Computed values

compound	space group	case	method	remark	result
clean W(110)	-	surface W atom (bonded to H and 10 W, and to C of the adsorbate; level with the adsorbate-free surface's top heavy atom; one of 2 alike) beside reacted ZnEt2 (split into C2H5Zn (on W) and C2H5 (on W)), at a coverage of 0.88/nm²	PBEsol ΔSCF on r²SCAN+rVV10 geometries	its lab check passed, but had no case like this; other products may be lower	W 4f7/2 core-level binding energy (CLBE, Fermi-level reference, aligned to one measured peak) 31.24 eV; ΔEB(W 4f7/2) relative to the substrate line -0.15 eV
aqueous-phase reaction between H2O and Te(GeH3)(GeH2OH) forming TeH(GeH3) and GeH2(OH)2	-	undissociated species, c = 1 mol/L, pure H2O as implicit solvent only	ωB97M-V/C-PCM//B3LYP-D4	checked against only a few measurements	Gibbs free energy of reaction at 25 °C 15.9 kJ mol⁻¹
diamond cubic Si	Fd-3m	In on Si's site next to interstitial O, charge 0, spin 1/2, about Cs symmetry, nucleus: Si with 1 O at 1.62 Å, 2 Si at 2.30 Å and 1 In at 2.65 Å, with the most spin	HSE06 hybrid DFT	-	Voronoi atomic spin population ρ 0.289 electrons; PAW-sphere s spin population of the atom 0.015 electrons; p-orbital spin population in the atom's PAW sphere 0.108 electrons; d-orbital spin population in the atom's PAW sphere 0.005 electrons
La-substituted AlN in the layered hexagonal phase, kept flat, with La at 8.33% cation-site occupancy	-	relaxed lattice parameters and positions (zero stress), one Al44La4N48 SQS, no configurational averaging	DFT (PBEsol)	not checked against measurements	energy referenced to the wurtzite polymorph 227.5 meV per formula unit